* Li2CuAs (F-43m): PET-OMat-S (machine-learned potential) K_0 65 GPa